Calculations on Rb₂SeCl₆ (Fm-3m, cubic) with r²SCAN+rVV10 yield a net moment of 0.00 μB per atom.
Calculations on YCsSiS₄ (P2₁2₁2₁, orthorhombic) with HSEsol yield a net moment of 0.00 μB per atom.
Calculations on BaSbO2Cl (Cmcm) with optB86b-vdW yield a net moment of 0.00 μB per atom.
Calculations on TiGd₂PbO₆ (Cmc2₁, orthorhombic) with DFT-r2SCAN yield a net moment of 0.00 μB per atom.
Calculations on ZrO₂ (P-43m, cubic) with DFT-HSE06 yield a net moment of 0.00 μB per atom.
Calculations on PbI₂ (R-3m, rhombohedral) with DFT-PBE yield a net moment of 0.00 μB per atom.
Calculations on PbCl2-type ThS₂ (Pnma, orthorhombic) with HSEsol yield a net moment of 0.00 μB per atom.
With DFT-PBE, we obtain for Sc₂YCaO₅ (Cmcm, orthorhombic) a net moment of 0.00 μB per atom.
With DFT-r2SCAN, we obtain for iridarsenite (IrAs₂) a net moment of 0.00 μB per atom.
Calculations on K₂GeF₆ (P-3m1, trigonal) with DFT-PBE yield a net moment of 0.00 μB per atom.
Calculations on MoFe₂Li₂O₅ (P1, triclinic) with r²SCAN+U yield a net moment of 0.00 μB per atom.
Calculations on U3MoSb5 (P63/mcm) with r²SCAN+rVV10 yield a net moment of 0.49 μB per atom.
Calculations on ZnMn2O4F2 (P42/mnm) with DFT-PBE yield a net moment of 0.00 μB per atom.
Calculations on VMgH₄ (P4/mmm, tetragonal) with DFT-r2SCAN yield a net moment of 0.00 μB per atom.
Calculations on Cu3Ni4O7 (R3) with DFT-r2SCAN yield a net moment of 0.00 μB per atom.
With r²SCAN+rVV10, we obtain for CaIrO3-type NiNaF₃ a net moment of 0.00 μB per atom. Experimentally, NiNaF3 (phase not stated) has a saturation moment per atom of 0.0118 μB (in a saturating field, 77 K, weak ferromagnetic moment of canted antiferromagnet).
Calculations on Lu₂CaO₄ (Fd-3m, cubic) with r²SCANh yield a net moment of 0.00 μB per atom.
With DFT-PBE, we obtain for I (Pm-3m, cubic) a net moment of 0.00 μB per atom.
With DFT-r2SCAN, we obtain for Na₂S (Pmm2, orthorhombic) a net moment of 0.00 μB per atom.
With DFT-r2SCAN, we obtain for CsLuHgTe3 (Cmcm) a net moment of 0.00 μB per atom.
Calculations on TiNa₂S₃ (C2/m, monoclinic) with DFT-PBE yield a net moment of 0.00 μB per atom.
With r²SCAN+rVV10, we obtain for Rb2CdGeSe4 (I-42m) a net moment of 0.00 μB per atom.
With DFT-r2SCAN, we obtain for ZnNi2O4 (I41/amd) a net moment of 0.29 μB per atom.
Calculations on Cr₂FeBr₆ (Pnnm, orthorhombic) with r²SCAN+U+rVV10 yield a net moment of 0.44 μB per atom.